hydroxylated anatase TiO2(001), with 4.7 terminal OH per nm², surface Ti atom (bonded to 5 O, and to F of the adsorbate; 1.6 Å below the adsorbate-free surface's top heavy atom) beside reacted HF (split into F (on Ti) and H (on O)), coverage 0.78 per nm²
functional: r²SCAN+rVV10
remark: the real surface's full reconstruction is left out; other products may be lower
shortest bond length Ti-O: 1.84 Å
longest bond length Ti-O: 2.13 Å
bond length Ti-F (to the adsorbate): 2.00 Å